Calculated properties

With r2SCAN+rVV10, we obtain for HfO₂ (Pca2₁) doped with Si at 6.25% of the cation sublattice ((111) epitaxial film, +2% biaxial strain, alloy modeled by one Hf₃₀Si₂O₆₄ SQS) (remark: the polar phase is strongly distorted) a mean Born effective charge of Si of 4.33 e, a mean Born effective charge of Hf of 5.19 e and a mean Born effective charge of O of -2.57 e. Calculations on tetragonal P42/nmc Hf₀.₅Zr₀.₅O₂ with Si substituting 6.25% of the cations (Hf₁₅Zr₁₅Si₂O₆₄ SQS supercell, one configuration, matched to the polar phase's (111) plane at +2% biaxial strain, own lowest-energy orientation) with r2SCAN+rVV10 (remark: the tetragonal cell is distorted, and is tetragonal only on average) yield a mean Born effective charge of Si of 3.80 e, a mean Born effective charge of Hf of 5.21 e, a mean Born effective charge of Zr of 5.32 e and a mean Born effective charge of O of -2.59 e. With r2SCAN+rVV10, we obtain for m-phase ZrO₂ (P21/c) with a silicon content of 6.25% of all cations (Zr₃₀Si₂O₆₄ SQS supercell, one configuration, matched to the polar phase's (001) plane at -1% biaxial strain, own lowest-energy orientation) (remark: the monoclinic phase is strongly distorted) a mean Born effective charge of Si of 3.86 e, a mean Born effective charge of Zr of 5.29 e and a mean Born effective charge of O of -2.60 e. With r2SCAN+rVV10, we obtain for Hf₀.₅Zr₀.₅O₂ in the monoclinic P21/c structure, Si content 6.25% of cation sites, uncompensated oxygen-vacancy content 3.12% of oxygen sites (zero stress, one Hf₁₅Zr₁₅Si₂O₆₂ special quasirandom structure (SQS)) a mean Born effective charge of Si of 3.24 e, a mean Born effective charge of Hf of 5.21 e, a mean Born effective charge of Zr of 5.17 e and a mean Born effective charge of O of -2.62 e.